Relaxed structures from a DFT study of these cases, among others:
- the reaction Hf(C2H5)2* + F* + C2H6(g) → Hf(C2H5)3* + HF(g) at the added Hf atom (originally bonded to 6 F) on HfF4(100) with one added HfF4 unit
- the reaction Hf(C2H5)3* + F* → HfF(C2H5)3(g) at the added Hf atom (originally bonded to 6 F) on HfF4(100) with one added HfF4 unit
- the reaction Hf* + 4 F* → HfF4(g) at the added Hf atom (originally bonded to 6 F) on HfF4(100) with one added HfF4 unit
- the reaction Hf* + 4 F* + 3 C2H6(g) → HfF(C2H5)3(g) + 3 HF(g) at the added Hf atom (originally bonded to 6 F) on HfF4(100) with one added HfF4 unit
- the etch reaction HfF4(s) + 3 C2H6(g) → HfF(C2H5)3(g) + 3 HF(g) of bulk HfF4 (C2/c)
- the reaction Hf(C2H5)2* + F* + Zn(C2H5)2(g) → Hf(C2H5)3* + ZnF(C2H5)(g) at the added Hf atom (originally bonded to 6 F) on HfF4(100) with one added HfF4 unit
- the reaction Hf* + 4 F* + 3 Zn(C2H5)2(g) → HfF(C2H5)3(g) + 3 ZnF(C2H5)(g) at the added Hf atom (originally bonded to 6 F) on HfF4(100) with one added HfF4 unit
- the added Hf atom (originally bonded to 6 F) carrying 2 C2H5 (the surface has 2 F fewer) on HfF4(100) with one added HfF4 unit

They can include metastable forms and reference structures, such as a clean host or a free molecule. Learned potentials proposed many of the starting structures, and made any amorphous part.

A slab (C6F129H15Hf33), relaxed in r2SCAN+rVV10 with the first 54 atoms held:
183
Lattice="12.5099 0 0 -3.1301 12.1119 0 0 0 35" pbc="T T F"
F 6.862 3.337 6
F -0.847 4.198 6.009
F -0.958 9.393 6
F 3.844 10.254 6.009
F 12.185 1.041 6.611
F 3.534 3.062 6.595
F 4.365 7.097 6.611
F 8.224 9.118 6.595
F 9.27 5.714 6.898
F 1.45 11.769 6.898
F 7.005 0.626 7.086
F -0.815 6.682 7.086
F 9.272 3.13 7.294
F 1.452 9.186 7.294
Hf 7.364 2.529 7.61
Hf 10.753 4.718 7.566
Hf -0.456 8.585 7.61
Hf 2.933 10.774 7.566
F 1.586 2.205 8.095
F 6.276 8.261 8.095
F 4.196 5.037 8.199
F 8.885 11.093 8.199
F 5.468 2.561 8.308
F 10.158 8.617 8.308
F 11.482 2.902 8.389
F 3.661 8.958 8.389
Hf -0.117 1.059 8.47
Hf 3.429 3.119 8.461
Hf 4.573 7.115 8.47
Hf 8.118 9.175 8.461
F 7.421 4.031 8.985
F -0.319 5.206 9.028
F -0.399 10.087 8.985
F 4.371 11.262 9.028
F 1.973 4.347 9.243
F 6.662 10.404 9.243
F 10.512 0.708 9.254
F 3.602 1.217 9.28
F 8.157 1.512 9.276
F 6.129 6.044 9.302
F 2.691 6.764 9.254
F 8.292 7.274 9.28
F 0.337 7.568 9.277
F -1.691 12.1 9.302
F 9.638 5.04 9.384
F 1.818 11.096 9.384
F 0.243 1.979 10.409
F 4.248 3.604 10.396
Hf 7.881 5.522 10.368
Hf 1.084 5.927 10.354
F 4.932 8.034 10.409
F 8.938 9.661 10.396
Hf 0.06 11.578 10.368
Hf 5.774 11.983 10.354
F 7.162 0.313 11.417
F 6.279 4.596 11.413
F 2.771 5.4 11.435
F -0.666 6.373 11.405
F 5.293 10.255 11.444
F -1.529 10.655 11.411
F 7.459 11.45 11.419
F 4.67 0.386 11.505
F 2.29 0.928 11.509
F 9.447 1.516 11.513
F 8.659 3.913 11.453
F 0.608 4.208 11.472
F 9.351 6.454 11.499
F 6.972 6.969 11.524
F 1.615 7.571 11.512
F 0.847 9.968 11.462
F -0.006 0.39 12.32
Hf 0.914 2.269 12.332
Hf 4.386 4.423 12.317
Hf 5.606 8.329 12.335
Hf 9.075 10.484 12.307
F 2.781 3.084 12.362
F 4.685 6.442 12.359
F 7.477 9.131 12.353
F 5.167 2.569 12.745
F 11.436 2.583 12.737
F 3.604 8.619 12.713
F 9.865 8.629 12.727
Hf 5.971 0.708 13.121
F 7.552 2.073 13.101
Hf 9.428 2.869 13.122
F 10.329 4.758 13.063
Hf 10.645 6.77 13.105
F -0.262 8.118 13.114
Hf 1.615 8.928 13.121
F 2.539 10.803 13.07
F 5.69 4.762 13.924
F -0.207 5.761 13.903
F 5.587 9.683 13.916
F -2.12 10.82 13.914
F 4.045 0.519 13.979
F 9.751 0.982 14.014
F 1.6 1.194 13.995
F 0.939 3.585 13.989
F 8.07 4.206 13.982
F 3.175 4.852 14.033
F 8.705 6.59 13.987
F 1.918 7.023 14.001
F 6.297 7.28 14.036
F 0.283 10.252 14.001
F 7.878 10.948 13.966
F 4.487 11.857 13.952
F 10.116 3.219 15.037
F -1.749 7.472 15.036
F 2.36 9.251 15.048
F 6.099 1.442 15.069
Hf 1.408 5.287 15.061
Hf 7.158 5.687 15.083
Hf 6.149 11.32 15.085
Hf -0.658 11.743 15.077
F 6.97 9.686 16.036
F -0.207 4.428 16.137
F 5.38 6.002 16.14
F 0.469 6.817 16.143
F -1.058 9.951 16.145
F 4.506 10.511 16.132
F 8.385 0.79 16.185
F 2.855 1.274 16.236
F 6.735 3.889 16.173
F 8.887 5.207 16.196
F 1.08 11.299 16.215
F -2.365 12.055 16.203
F 2.203 3.804 16.342
F 2.784 6.173 16.362
F 7.506 7.217 16.428
F 7.538 12.065 16.406
Hf 6.941 1.997 16.987
F 11.321 2.227 17.036
Hf 10.452 4.099 16.984
Hf -0.961 8.068 16.978
Hf 2.633 10.187 16.975
F 9.558 8.517 17.099
F 4.91 2.38 17.16
F 3.731 8.388 17.159
F 0.976 8.946 17.222
F 8.767 2.944 17.337
F 10.86 6.135 17.342
F 6.232 0.073 17.361
Hf 3.013 2.64 17.847
Hf 4.192 6.535 17.79
Hf 12.086 0.474 17.871
F 1.046 2.008 17.94
Hf 7.559 8.741 17.881
F 4.069 4.526 18.026
F 8.531 10.562 18.135
F 5.954 7.207 18.398
F 6.068 9.762 18.501
F 3.404 0.889 18.792
F 10.692 4.033 18.843
F -0.923 8.233 18.845
F 2.642 10.103 18.847
F 6.84 2.191 18.854
F -2.034 11.9 19.03
F 10.984 0.867 19.341
F 3.162 6.719 19.347
F 8.288 7.996 19.449
F 2.594 3.188 19.622
H 5.847 0.227 20.28
H -2.458 9.624 20.505
Hf 2.456 0.354 20.689
H 0.082 9.907 20.798
H 0.424 2.13 20.972
C 5.574 0.199 21.337
H 4.506 2.093 21.384
C -0.653 10.429 21.435
C -1.966 9.643 21.478
C 4.319 1.034 21.611
H 2.297 11.26 21.598
C 0.935 1.511 21.725
H -1.81 8.6 21.766
H 6.444 0.553 21.897
H 11.807 0.087 21.955
H 9.84 10.075 22.193
H 1.496 2.231 22.341
H -0.185 10.466 22.431
C -0.095 0.754 22.57
H 4.082 1.013 22.69
H 11.725 1.434 23.078
H 0.381 0.144 23.342

A slab (C6F129H15Hf33), relaxed in r2SCAN+rVV10 with the first 54 atoms held:
183
Lattice="12.5099 0 0 -3.1301 12.1119 0 0 0 35" pbc="T T F"
F 6.862 3.337 6
F -0.847 4.198 6.009
F -0.958 9.393 6
F 3.844 10.254 6.009
F 12.185 1.041 6.611
F 3.534 3.062 6.595
F 4.365 7.097 6.611
F 8.224 9.118 6.595
F 9.27 5.714 6.898
F 1.45 11.769 6.898
F 7.005 0.626 7.086
F -0.815 6.682 7.086
F 9.272 3.13 7.294
F 1.452 9.186 7.294
Hf 7.364 2.529 7.61
Hf 10.753 4.718 7.566
Hf -0.456 8.585 7.61
Hf 2.933 10.774 7.566
F 1.586 2.205 8.095
F 6.276 8.261 8.095
F 4.196 5.037 8.199
F 8.885 11.093 8.199
F 5.468 2.561 8.308
F 10.158 8.617 8.308
F 11.482 2.902 8.389
F 3.661 8.958 8.389
Hf -0.117 1.059 8.47
Hf 3.429 3.119 8.461
Hf 4.573 7.115 8.47
Hf 8.118 9.175 8.461
F 7.421 4.031 8.985
F -0.319 5.206 9.028
F -0.399 10.087 8.985
F 4.371 11.262 9.028
F 1.973 4.347 9.243
F 6.662 10.404 9.243
F 10.512 0.708 9.254
F 3.602 1.217 9.28
F 8.157 1.512 9.276
F 6.129 6.044 9.302
F 2.691 6.764 9.254
F 8.292 7.274 9.28
F 0.337 7.568 9.277
F -1.691 12.1 9.302
F 9.638 5.04 9.384
F 1.818 11.096 9.384
F 0.243 1.979 10.409
F 4.248 3.604 10.396
Hf 7.881 5.522 10.368
Hf 1.084 5.927 10.354
F 4.932 8.034 10.409
F 8.938 9.661 10.396
Hf 0.06 11.578 10.368
Hf 5.774 11.983 10.354
F 7.161 0.308 11.417
F 6.278 4.598 11.413
F 2.772 5.4 11.435
F -0.665 6.371 11.407
F 5.294 10.255 11.444
F -1.529 10.656 11.41
F 7.459 11.451 11.419
F 4.67 0.383 11.507
F 2.291 0.93 11.509
F 9.448 1.516 11.513
F 8.657 3.915 11.458
F 0.608 4.208 11.471
F 9.353 6.454 11.496
F 6.973 6.971 11.522
F 1.615 7.571 11.513
F 0.848 9.968 11.463
F -0.005 0.39 12.321
Hf 0.914 2.27 12.332
Hf 4.386 4.424 12.317
Hf 5.606 8.33 12.335
Hf 9.075 10.484 12.307
F 2.781 3.086 12.364
F 4.686 6.443 12.361
F 7.477 9.133 12.355
F 5.167 2.569 12.74
F 11.436 2.582 12.736
F 3.604 8.62 12.716
F 9.865 8.628 12.725
Hf 5.971 0.709 13.12
F 7.553 2.071 13.09
Hf 9.429 2.867 13.124
F 10.327 4.756 13.061
Hf 10.644 6.768 13.104
F -0.261 8.116 13.117
Hf 1.615 8.927 13.123
F 2.538 10.803 13.077
F 5.694 4.76 13.923
F -0.213 5.758 13.912
F 5.588 9.685 13.917
F -2.12 10.819 13.91
F 4.047 0.522 13.983
F 9.748 0.982 14.017
F 1.602 1.197 13.994
F 0.937 3.588 13.988
F 8.07 4.192 13.999
F 3.176 4.855 14.035
F 8.704 6.581 13.981
F 1.918 7.019 13.999
F 6.305 7.282 14.031
F 0.282 10.253 13.998
F 7.877 10.951 13.968
F 4.483 11.858 13.958
F 10.132 3.217 15.037
F -1.756 7.476 15.033
F 6.102 1.461 15.059
Hf 1.409 5.287 15.064
Hf 7.158 5.687 15.085
F 2.351 9.243 15.056
Hf 6.147 11.32 15.09
Hf -0.66 11.746 15.075
F 6.974 9.686 16.037
F 5.373 6.035 16.12
F 0.467 6.827 16.135
F -1.06 9.953 16.143
F 4.505 10.499 16.135
F 8.379 0.79 16.184
F 2.848 1.259 16.249
F 6.721 3.909 16.194
F -0.197 4.426 16.153
F 8.891 5.207 16.192
F 1.076 11.29 16.214
F -2.378 12.05 16.187
F 2.214 3.797 16.33
F 2.775 6.173 16.379
F 7.511 7.212 16.43
F 7.532 12.068 16.417
Hf 6.934 2.001 16.984
Hf 10.452 4.099 16.986
Hf -0.969 8.07 16.968
Hf 2.628 10.188 16.979
F 11.314 2.225 17.06
F 9.548 8.521 17.079
F 4.907 2.366 17.161
F 3.711 8.393 17.201
F 0.965 8.949 17.244
F 6.228 0.072 17.332
F 8.76 2.948 17.328
F 10.861 6.137 17.335
Hf 4.201 6.529 17.793
Hf 12.096 0.467 17.87
F 1.049 1.985 17.938
Hf 3.006 2.652 17.856
Hf 7.56 8.74 17.881
F 4.126 4.523 17.993
F 8.533 10.561 18.137
F 5.966 7.205 18.398
F 6.067 9.763 18.496
F 3.42 0.932 18.833
F 10.663 4.046 18.848
F -0.969 8.24 18.836
F 6.845 2.151 18.856
F 2.606 10.163 18.857
F -1.991 11.857 18.991
F 11.04 0.852 19.374
F 3.19 6.688 19.365
F 2.505 3.356 19.538
F 8.306 8.028 19.457
H 0.449 9.557 20.384
Hf -0.548 12.1 20.623
H 0.15 2.353 20.943
H -2.065 9.338 20.991
H 5.046 0.804 21.171
C -0.012 10.092 21.225
H 4.08 2.259 21.261
C 4.111 1.215 21.596
C -1.255 9.336 21.726
H -3.051 12.043 21.724
C 0.949 0.572 21.926
C 0.554 2.051 21.912
H -1.033 8.285 21.93
H 0.76 10.143 22.004
H 1.41 2.698 22.117
H -1.649 9.77 22.647
H -0.216 2.279 22.655
H 1.312 0.278 22.924
C 4.166 1.151 23.127
H 4.178 0.122 23.496
H 5.055 1.643 23.531
H 3.296 1.64 23.572

A slab (C6F129H15Hf33), relaxed in r2SCAN+rVV10 with the first 54 atoms held:
183
Lattice="12.5099 0 0 -3.1301 12.1119 0 0 0 35" pbc="T T F"
F 6.862 3.337 6
F -0.847 4.198 6.009
F -0.958 9.393 6
F 3.844 10.254 6.009
F 12.185 1.041 6.611
F 3.534 3.062 6.595
F 4.365 7.097 6.611
F 8.224 9.118 6.595
F 9.27 5.714 6.898
F 1.45 11.769 6.898
F 7.005 0.626 7.086
F -0.815 6.682 7.086
F 9.272 3.13 7.294
F 1.452 9.186 7.294
Hf 7.364 2.529 7.61
Hf 10.753 4.718 7.566
Hf -0.456 8.585 7.61
Hf 2.933 10.774 7.566
F 1.586 2.205 8.095
F 6.276 8.261 8.095
F 4.196 5.037 8.199
F 8.885 11.093 8.199
F 5.468 2.561 8.308
F 10.158 8.617 8.308
F 11.482 2.902 8.389
F 3.661 8.958 8.389
Hf -0.117 1.059 8.47
Hf 3.429 3.119 8.461
Hf 4.573 7.115 8.47
Hf 8.118 9.175 8.461
F 7.421 4.031 8.985
F -0.319 5.206 9.028
F -0.399 10.087 8.985
F 4.371 11.262 9.028
F 1.973 4.347 9.243
F 6.662 10.404 9.243
F 10.512 0.708 9.254
F 3.602 1.217 9.28
F 8.157 1.512 9.276
F 6.129 6.044 9.302
F 2.691 6.764 9.254
F 8.292 7.274 9.28
F 0.337 7.568 9.277
F -1.691 12.1 9.302
F 9.638 5.04 9.384
F 1.818 11.096 9.384
F 0.243 1.979 10.409
F 4.248 3.604 10.396
Hf 7.881 5.522 10.368
Hf 1.084 5.927 10.354
F 4.932 8.034 10.409
F 8.938 9.661 10.396
Hf 0.06 11.578 10.368
Hf 5.774 11.983 10.354
F 7.162 0.315 11.417
F 6.279 4.596 11.413
F 2.772 5.4 11.435
F -0.667 6.371 11.405
F 5.292 10.256 11.444
F -1.529 10.656 11.409
F 7.459 11.451 11.419
F 4.671 0.386 11.504
F 2.29 0.929 11.509
F 9.446 1.516 11.514
F 8.659 3.912 11.452
F 0.608 4.208 11.472
F 9.351 6.453 11.499
F 6.972 6.969 11.524
F 1.616 7.57 11.513
F 0.847 9.97 11.466
F -0.005 0.39 12.321
Hf 0.915 2.269 12.333
Hf 4.385 4.423 12.317
Hf 5.606 8.33 12.334
Hf 9.076 10.483 12.307
F 2.782 3.084 12.363
F 4.685 6.442 12.359
F 7.476 9.132 12.353
F 5.167 2.569 12.745
F 11.436 2.583 12.736
F 3.604 8.62 12.713
F 9.865 8.628 12.724
Hf 5.97 0.707 13.12
F 7.553 2.073 13.107
Hf 9.428 2.869 13.121
F 10.331 4.758 13.06
Hf 10.646 6.77 13.104
F -0.262 8.117 13.108
Hf 1.615 8.926 13.123
F 2.537 10.803 13.073
F 5.689 4.763 13.924
F -0.209 5.761 13.909
F 5.588 9.682 13.916
F -2.116 10.818 13.911
F 4.487 11.856 13.949
F 4.04 0.515 13.975
F 9.753 0.981 14.013
F 1.6 1.195 13.995
F 0.938 3.586 13.99
F 8.07 4.211 13.976
F 3.174 4.853 14.034
F 8.709 6.592 13.989
F 1.916 7.022 14.004
F 6.3 7.28 14.034
F 0.284 10.244 14.012
F 7.881 10.948 13.967
F 10.115 3.219 15.035
F -1.745 7.482 15.033
F 6.092 1.435 15.068
Hf 1.409 5.285 15.066
Hf 7.159 5.688 15.081
F 2.366 9.249 15.05
Hf 6.149 11.322 15.085
Hf -0.659 11.745 15.078
F 6.972 9.687 16.035
F -0.206 4.425 16.141
F 5.382 6.005 16.14
F 0.47 6.815 16.148
F 4.507 10.512 16.134
F 8.38 0.792 16.178
F 2.851 1.266 16.245
F 6.733 3.887 16.165
F 8.883 5.206 16.196
F -1.061 9.96 16.156
F 1.086 11.299 16.213
F -2.377 12.059 16.19
F 2.206 3.801 16.347
F 2.786 6.173 16.366
F 7.506 7.217 16.428
F 7.531 12.068 16.412
Hf 6.936 1.999 16.983
F 11.318 2.228 17.042
Hf 10.45 4.099 16.984
Hf -0.963 8.07 16.974
Hf 2.634 10.187 16.975
F 9.555 8.517 17.093
F 4.906 2.379 17.156
F 3.73 8.389 17.169
F 0.972 8.947 17.221
F 8.764 2.944 17.331
F 10.857 6.137 17.335
F 6.235 0.073 17.366
Hf 4.195 6.533 17.793
Hf 12.089 0.474 17.869
F 1.046 2.003 17.94
Hf 3.01 2.638 17.86
Hf 7.559 8.743 17.879
F 4.08 4.525 18.027
F 8.532 10.563 18.135
F 5.958 7.206 18.4
F 6.066 9.764 18.497
F 3.424 0.887 18.799
F 6.837 2.211 18.849
F 10.678 4.041 18.844
F -0.939 8.233 18.842
F 2.623 10.109 18.849
F -2.013 11.886 19.004
F 11.007 0.866 19.352
F 3.169 6.721 19.352
F 8.294 8.017 19.454
F 2.572 3.221 19.612
H 5.789 0.331 20.169
Hf 2.537 0.157 20.661
H -2.42 9.57 20.7
H 0.161 9.641 20.659
C 5.582 0.277 21.239
H 0.617 2.003 21.382
H 4.412 2.11 21.397
C -0.439 10.228 21.369
H 2.387 11.328 21.497
C 4.3 1.039 21.609
C -1.803 9.56 21.601
H 0.062 0.364 21.658
H 6.466 0.676 21.746
C 0.918 1.038 21.813
H -1.7 8.511 21.891
H 0.148 10.252 22.299
H -2.368 10.062 22.391
H 4.124 0.97 22.694
C 1.207 1.187 23.312
H 1.973 1.941 23.496
H 1.562 0.251 23.755
H 0.315 1.482 23.872

A slab (C6F129H15Hf33), relaxed in r2SCAN+rVV10 with the first 54 atoms held:
183
Lattice="12.5099 0 0 -3.1301 12.1119 0 0 0 35" pbc="T T F"
F 6.862 3.337 6
F -0.847 4.198 6.009
F -0.958 9.393 6
F 3.844 10.254 6.009
F 12.185 1.041 6.611
F 3.534 3.062 6.595
F 4.365 7.097 6.611
F 8.224 9.118 6.595
F 9.27 5.714 6.898
F 1.45 11.769 6.898
F 7.005 0.626 7.086
F -0.815 6.682 7.086
F 9.272 3.13 7.294
F 1.452 9.186 7.294
Hf 7.364 2.529 7.61
Hf 10.753 4.718 7.566
Hf -0.456 8.585 7.61
Hf 2.933 10.774 7.566
F 1.586 2.205 8.095
F 6.276 8.261 8.095
F 4.196 5.037 8.199
F 8.885 11.093 8.199
F 5.468 2.561 8.308
F 10.158 8.617 8.308
F 11.482 2.902 8.389
F 3.661 8.958 8.389
Hf -0.117 1.059 8.47
Hf 3.429 3.119 8.461
Hf 4.573 7.115 8.47
Hf 8.118 9.175 8.461
F 7.421 4.031 8.985
F -0.319 5.206 9.028
F -0.399 10.087 8.985
F 4.371 11.262 9.028
F 1.973 4.347 9.243
F 6.662 10.404 9.243
F 10.512 0.708 9.254
F 3.602 1.217 9.28
F 8.157 1.512 9.276
F 6.129 6.044 9.302
F 2.691 6.764 9.254
F 8.292 7.274 9.28
F 0.337 7.568 9.277
F -1.691 12.1 9.302
F 9.638 5.04 9.384
F 1.818 11.096 9.384
F 0.243 1.979 10.409
F 4.248 3.604 10.396
Hf 7.881 5.522 10.368
Hf 1.084 5.927 10.354
F 4.932 8.034 10.409
F 8.938 9.661 10.396
Hf 0.06 11.578 10.368
Hf 5.774 11.983 10.354
F 7.163 0.309 11.419
F 6.279 4.597 11.413
F 2.771 5.399 11.434
F -0.665 6.375 11.407
F 5.293 10.254 11.444
F -1.528 10.655 11.411
F 7.458 11.449 11.419
F 4.67 0.383 11.506
F 2.29 0.929 11.511
F 9.449 1.517 11.512
F 8.658 3.915 11.457
F 0.607 4.208 11.471
F 9.353 6.455 11.495
F 6.973 6.969 11.524
F 1.614 7.569 11.514
F 0.848 9.964 11.458
F -0.006 0.391 12.319
Hf 0.914 2.27 12.333
Hf 4.386 4.423 12.317
Hf 5.606 8.328 12.334
Hf 9.075 10.484 12.307
F 2.782 3.085 12.364
F 4.686 6.441 12.357
F 7.477 9.131 12.355
F 5.169 2.57 12.737
F 11.436 2.583 12.737
F 3.605 8.617 12.717
F 9.865 8.629 12.729
Hf 5.971 0.71 13.122
F 7.554 2.07 13.095
Hf 9.428 2.868 13.123
F 10.326 4.758 13.062
Hf 10.643 6.768 13.104
F -0.262 8.117 13.125
Hf 1.614 8.929 13.12
F 2.542 10.802 13.068
F 5.69 4.76 13.927
F -0.208 5.758 13.905
F 5.586 9.686 13.914
F -2.121 10.824 13.91
F 4.049 0.524 13.979
F 9.747 0.978 14.014
F 1.598 1.197 13.997
F 0.939 3.588 13.988
F 8.068 4.195 13.995
F 3.176 4.859 14.032
F 8.695 6.585 13.977
F 1.92 7.023 14.002
F 6.293 7.28 14.039
F 0.283 10.264 13.983
F 7.877 10.947 13.966
F 4.477 11.859 13.967
F 10.129 3.218 15.032
F -1.76 7.457 15.036
F 6.096 1.466 15.064
Hf 1.411 5.29 15.063
Hf 7.156 5.686 15.086
F 2.347 9.249 15.053
Hf 6.148 11.316 15.088
Hf -0.655 11.748 15.073
F 6.971 9.682 16.036
F -0.196 4.425 16.149
F 5.372 6.012 16.142
F 0.466 6.823 16.136
F -1.052 9.934 16.117
F 4.507 10.496 16.137
F 8.388 0.786 16.187
F 2.877 1.278 16.23
F 6.73 3.903 16.194
F 8.898 5.215 16.186
F 1.065 11.283 16.217
F -2.353 12.034 16.21
F 2.222 3.802 16.327
F 2.776 6.178 16.38
F 7.501 7.209 16.435
F 7.545 12.061 16.403
Hf 6.946 1.994 16.985
F 11.299 2.221 17.047
Hf 10.455 4.101 16.983
Hf -0.97 8.069 16.97
Hf 2.627 10.185 16.977
F 9.544 8.518 17.07
F 4.929 2.389 17.226
F 3.716 8.394 17.195
F 0.97 8.942 17.246
F 6.216 0.069 17.312
F 8.763 2.958 17.319
F 10.867 6.138 17.351
Hf 4.194 6.533 17.803
Hf 12.088 0.471 17.869
F 1.039 1.974 17.879
Hf 2.996 2.648 17.856
Hf 7.563 8.741 17.881
F 4.074 4.53 18.046
F 8.54 10.561 18.136
F 5.959 7.211 18.404
F 6.077 9.771 18.502
F 3.397 0.905 18.799
F 10.669 4.04 18.845
F -0.986 8.284 18.832
F 6.93 2.071 18.862
F 2.61 10.164 18.856
F -2.019 11.887 19.037
F 11.015 0.867 19.358
F 3.189 6.731 19.376
F 2.405 3.293 19.535
F 8.306 8.028 19.457
H 4.941 2.653 20.248
Hf 2.607 0.001 20.619
H 0.562 9.549 20.578
H -1.105 9.541 21.116
H 5.151 0.302 21.181
C -0.146 10.068 21.235
C 4.772 2.432 21.307
H 8.946 11.273 21.32
H 0.52 1.553 21.402
C 4.342 0.983 21.509
H 4.014 3.13 21.667
H 5.714 2.667 21.811
C 1.007 0.708 21.912
C 9.355 11.725 22.227
H 4.222 0.772 22.585
C 0.323 9.994 22.696
H 11.635 0.006 22.79
H 1.426 1.125 22.836
H 1.338 10.378 22.807
H -2.719 10.918 22.82
H 0.321 8.965 23.069
H -0.317 10.572 23.37
